DFT results

Nb in #229, suspended (110)-oriented film, 0.23 nm in thickness,, 1 atomic layer
functional: DFT (r2SCAN)
Fermi-level DOS per atom: 1.61 states/(eV atom)

MoP in P-6m2, free-standing 0.8 nm thick (0001) film, 5 atomic layers, both faces Mo-terminated, with 5.5 Cl atoms/nm² adsorbed in an ordered layer on the top face
functional: RPBE on rescaled r²SCAN geometries
density of states at the Fermi energy per conductor atom: 1.14 states/(eV atom)

NiAl in #221, randomly distributed Ni vacancies, 11.8 per 100 lattice sites, or 24% of the Ni sites
functional: LDA on PBEsol geometries
Fermi-level DOS per atom: 0.37 states/(eV atom)

WSi₂ in #139, randomly distributed H interstitials, 3.2 per 100 lattice sites
functional: r²SCAN on PBEsol geometries
Fermi-level DOS per atom: 0.12 states/(eV atom)

TiAl in #123, suspended (111)-oriented film, 0.69 nm in thickness,, indices of the four-atom cell, 3 atomic layers
functional: RPBE on rescaled r²SCAN geometries
remark: functionals differ widely on its moments
Fermi-level DOS per atom: 0.952 states/(eV atom)

MoSi₂ in #139, suspended (110)-oriented film, 1.81 nm in thickness,, 8 atomic layers, with 5.6 O atoms/nm² adsorbed in an ordered layer on the top face
functional: RPBE on rescaled r²SCAN geometries
density of states at the Fermi energy per conductor atom: 0.274 states/(eV atom)

Al₃Zr in #139, randomly distributed Zr vacancies, D023 structure, 12.0 per 100 lattice sites, or 48% of the Zr sites
functional: LDA on PBEsol geometries
remark: a cell changed shape, which a film might not allow
Fermi-level DOS per atom: 0.40 states/(eV atom)

amorphous Ru80Al20, melt-quenched
functional: DFT (PBEsol)
remark: one sample is partly crystalline; a learned potential made the glass
g(EF): 0.90 states/(eV atom)

CuAl2 in I4/mcm, free-standing 1 nm diameter [100] nanowire, 33 atoms per repeat, as Al22Cu11
functional: RPBE on rescaled r²SCAN geometries
remark: partly reconstructed from the ideal cut
Fermi-level DOS per atom: 0.336 states/(eV atom)

Rh in #225, suspended (111)-oriented film, 0.66 nm in thickness,, 3 atomic layers, with 8 Cl atoms/nm² adsorbed in an ordered layer on the top face
functional: DFT (r2SCAN)
density of states at the Fermi energy per conductor atom: 1.45 states/(eV atom)

RhAl in Pm-3m, free-standing 4 nm thick (110) film, 19 atomic layers
functional: PBEsol + non-self-consistent spin-orbit coupling on rescaled r²SCAN geometries
Fermi-level DOS per atom: 0.255 states/(eV atom)

PtAl in #198, randomly distributed substitutional Pt on Al sites, 6.2 per 100 lattice sites, or 12% of the Al sites
functional: LDA on PBEsol geometries
Fermi-level DOS per atom: 0.35 states/(eV atom)